Computed values

diamond (C), substitutional Rh, most favourable atomic arrangement for each defect charge by DFT-HSE06 (remark: the spin is unsure) → V_rel (q = -1, EF = VBM) 12.6 Å³, relaxation volume of the defect with charge -1, electron chemical potential at the CBM 11.8 Å³, lower bound over defect orientations of the formation energy change per unit tensile biaxial strain in the (001) plane, charge -1, Fermi level at VBM -796 meV/%, maximum dE_f/dε over defect orientations for biaxial tensile strain in the (001) plane, q = -1, EF at the VBM -580 meV/%, strain derivative of the defect formation energy for uniaxial stress along [110] (tensile strain positive), charge state -1, EF at the VBM, minimum over defect orientations -563 meV/%, max. dE_f/dε over orientations (uniaxial stress ∥ [110], tensile ε > 0, q = -1, EF = E_VBM) -225 meV/%
L12 Al3Sc in #221, substitutional Cd impurity at the Sc site by RPBE (remark: not checked against measurements) → trace of the relaxation volume tensor 7.3 Å³, formation energy sensitivity to equibiaxial tensile strain in the (001) plane, ∂E_form/∂ε -59 meV/%, strain derivative of the defect formation energy under uniaxial tension along [100] -24 meV/%
diamond-cubic Ge in Fd-3m, interstitial Ar, in the lowest form on its migration path by DFT-r2SCAN (remark: this method missed its lab check) → relaxation volume in charge state 0 30.3 Å³
fcc Ir in #225, substitutional Hf by RPBE (remark: the same calculation in PBEsol missed its lab check) → trace of the relaxation volume tensor 5.0 Å³, formation energy sensitivity to equibiaxial tensile strain in the (111) plane, ∂E_form/∂ε -156 meV/%, strain derivative of the defect formation energy under uniaxial tension along [100] -46 meV/%
tetragonal CuAl2 in #140, substitutional Ir impurity at the Cu site by DFT-r2SCAN → ΔV_rel, 192-site supercell 4.5 Å³, separation between the defect atom and its nearest Cu neighbour 2.51 angstrom, Bader charge of the Ir defect atom -4.45 e
α-Al2O3 in R-3c, Cl on O's site next to interstitial H, in its lowest form at each charge by DD-r2SCAN (remark: not checked against measurements) → relaxation volume in charge state 0 16.1 Å³, slope of the defect formation energy versus biaxial strain in the (001) plane (tensile positive) for charge state 0 -540 meV/%, strain derivative of the defect formation energy for uniaxial stress along [100] (tensile strain positive), charge state 0, minimum over defect orientations -209 meV/%, strain derivative of the defect formation energy for uniaxial stress along [100] (tensile strain positive), charge state 0, maximum over defect orientations -170 meV/%
bixbyite In2O3 in #206, interstitial N, most favourable atomic arrangement for each defect charge by DFT-HSE06 (remark: not checked against measurements) → V_rel (q = +3, EF = VBM) 17.8 Å³, relaxation volume of the defect with charge +3, electron chemical potential at the CBM 35.6 Å³, lower bound over defect orientations of the formation energy change per unit tensile biaxial strain in the (001) plane, charge +3, Fermi level at VBM -238 meV/%, maximum dE_f/dε over defect orientations for biaxial tensile strain in the (001) plane, q = +3, EF at the VBM -148 meV/%, strain derivative of the defect formation energy for uniaxial stress along [110] (tensile strain positive), charge state +3, EF at the VBM, minimum over defect orientations -80 meV/%, max. dE_f/dε over orientations (uniaxial stress ∥ [110], tensile ε > 0, q = +3, EF = E_VBM) -36 meV/%
monoclinic Ga2O3, substitutional Mo impurity at the Ga site, most favourable atomic arrangement for each defect charge by DFT-r2SCAN (remark: not checked against measurements) → V_rel (q = +3, EF = VBM) 7.5 Å³, relaxation volume of the defect with charge +3, electron chemical potential at the CBM 29.1 Å³, biaxial strain coefficient of the formation energy ((001) plane, tensile strain positive) in charge state +3, Fermi energy at the valence-band maximum -120 meV/%, rate of change of formation energy with axial tensile strain, stress applied along [100] only, charge +3, electron chemical potential at the valence band maximum 2 meV/%